Computed values

the (11-20) delta-Pd2Al3 surface (film 6.3 angstroms in thickness) was studied in r²SCAN+D3(BJ), where its surface energy per unit area equals 1.79 J/m².
the (001) InAs surface (P4_2/mnm, no. 136) (film 10.8 angstroms in thickness) was studied in DFT-r2SCAN, where its surface energy per unit area equals 0.54 J/m². In the lab, InAs (F-43m) shows a surface energy of 0.43 J/m² (single crystal, (110) face, indentation).
the (001) wolframite InTaO4 surface (film 10.3 angstroms in thickness) was studied in MACE-MPA-0+D3(BJ) (machine-learned potential), where its surface energy per unit area equals 1.53 J/m².
the (10-11) HfCu2 surface (P6/mmm, no. 191) (film 20.1 angstroms in thickness) was studied in optB86b-vdW (remark: doubtful: it includes the strain energy of another functional's geometry), where its surface energy per unit area equals 1.92 J/m².
Within DFT-PBEsol, the (110) L21 TiNi2Sn surface (film 8.5 angstroms in thickness) is found to have a surface energy per unit area of 1.64 J/m².
Within DFT (LDA), the (010) surface of Ni3AgSn2Bi (Cm) (8.3 Å film) (remark: doubtful: it includes the strain energy of another functional's geometry) is found to have a surface energy per unit area of 1.15 J/m².
the (100) BaZnBiSb surface (I4/mmm, no. 139) (film 6.8 angstroms in thickness) was studied in DFT-HSE06 (remark: doubtful: it includes the strain energy of another functional's geometry), where its surface energy per unit area equals 0.58 J/m².
the (100) LaYSbO2 surface (I4mm, no. 107) (film 9.8 angstroms in thickness) was studied in DFT-r2SCAN, where its surface energy per unit area equals 0.90 J/m².
Within DFT-HSE06, the (11-20) Hg2Zn2SeTe3 surface (P3m1, no. 156) (film 4.4 angstroms in thickness) (remark: doubtful: it includes the strain energy of another functional's geometry) is found to have a surface energy per unit area of 0.12 J/m².
the (11-20) InGa4NAs4 surface (R3m, no. 160) (film 7.8 angstroms in thickness) was studied in r²SCAN+D3(BJ), where its surface energy per unit area equals 0.81 J/m².
Within PET-OMat-S (machine-learned potential), the (001) Mg5YAg6 surface (P2/m, no. 10) (film 7.1 angstroms in thickness) is found to have a surface energy per unit area of 0.75 J/m².
Within DFT-PBEsol, the (100) IrCo7Ni2 surface (C2/m, no. 12) (film 6.2 angstroms in thickness) is found to have a surface energy per unit area of 2.89 J/m².
the (100) Na2TlPS4 surface (I-42m, no. 121) (film 7.0 angstroms in thickness) was studied in DFT-PBEsol, where its surface energy per unit area equals 0.26 J/m².
the (10-11) La2Al2Se surface (R-3m, no. 166) (film 14.9 angstroms in thickness) was studied in DFT-r2SCAN, where its surface energy per unit area equals 1.18 J/m².
The (100) surface of Sc4TiN4 (I4/m) (13.9 Å film) was studied in DFT-r2SCAN, where its surface energy per unit area equals 1.97 J/m².
the (100) LaCu2P2 surface (P4/nmm, no. 129) (film 4.2 angstroms in thickness) was studied in PET-MAD-S 1.6 (machine-learned potential), where its surface energy per unit area equals 0.88 J/m².
Within DFT-HSE06, the (001) NaGaAs surface (C2/m, no. 12) (film 14.2 angstroms in thickness) is found to have a surface energy per unit area of 0.21 J/m².
the (11-20) CaHgO2 surface (P6_3/mmc, no. 194) (film 8.9 angstroms in thickness) was studied in SOGGA (remark: doubtful: it includes the strain energy of another functional's geometry), where its surface energy per unit area equals 0.61 J/m².
the (010) ScPb2BiO6 surface (P2_1/c, no. 14) (film 5.8 angstroms in thickness) was studied in DFT-HSE06, where its surface energy per unit area equals 0.56 J/m².
Within DFT-r2SCAN, the (100) Cs2CuMnCl6 surface (I4/mmm, no. 139) (film 10.8 angstroms in thickness) is found to have a surface energy per unit area of 0.18 J/m².
Within DFT-r2SCAN, the (11-20) SrPt2Si surface (P6_222, no. 180) (film 4.1 angstroms in thickness) is found to have a surface energy per unit area of 1.24 J/m².
the (110) CoPt3 surface (Pmmm, no. 47) (film 6.6 angstroms in thickness) was studied in MEAM (force field), where its surface energy per unit area equals 1.81 J/m².
The (100) surface of Cd4HgO5 (C2/m) (19.3 Å film) was studied in DFT-PBEsol, where its surface energy per unit area equals 1.34 J/m².
Within DFT-r2SCAN, the (110) antifluorite Mg2C surface (film 15.3 angstroms in thickness) is found to have a surface energy per unit area of 1.50 J/m².
the (100) Nb8Ni surface (I4/mmm, no. 139) (film 4.8 angstroms in thickness) was studied in DFT-r2SCAN, where its surface energy per unit area equals 2.61 J/m².
Within r²SCAN+SOC, the (010) surface of Sr3RuC4 (C2/m) (5.6 Å film) (remark: doubtful: it includes the strain energy of another functional's geometry) is found to have a surface energy per unit area of 1.17 J/m².
Within r²SCAN+SOC, the (100) YAu2Ga2 surface (I4/mmm, no. 139) (film 6.0 angstroms in thickness) is found to have a surface energy per unit area of 1.24 J/m².
Within HSE12s, the (001) Fr2SnI4 surface (I4/mmm, no. 139) (film 9.6 angstroms in thickness) (remark: doubtful: it includes the strain energy of another functional's geometry) is found to have a surface energy per unit area of 0.06 J/m².
the (100) TaNb2Mo5 surface (I4/mmm, no. 139) (film 6.7 angstroms in thickness) was studied in DFT-r2SCAN, where its surface energy per unit area equals 2.99 J/m².
The (010) surface of Sr2InReO6 (P21/c) (8.6 Å film) was studied in DFT-r2SCAN, where its surface energy per unit area equals 1.33 J/m².
Within PET-OMAD-S+D3(BJ) (machine-learned potential), the (010) surface of Mg3HfTi2N6 (C2/m) (4.6 Å film) is found to have a surface energy per unit area of 3.53 J/m².
Within DFT-r2SCAN, the (100) surface of Pt8Ag (I4/mmm) (5.0 Å film) is found to have a surface energy per unit area of 2.21 J/m².